Calculations on Al on Ga's site next to In on Ga's site in β-Ga2O3 (space group C2/m) with r2SCAN meta-GGA yield a complex binding energy for $\mathrm{Al_{Ga}}^{0}$ + $\mathrm{In_{Ga}}^{0}$ -> ($\mathrm{Al_{Ga}}$–$\mathrm{In_{Ga}}$)$^{0}$ (positive if bound) of 0.03 eV.
Calculations on Zr vacancy in ZrS2 (space group P63mc) with r2SCAN+rVV10 with HSE06 band edges yield a luminescence band width at room temperature for capture of an electron by the defect with charge -1 of 0.32 eV.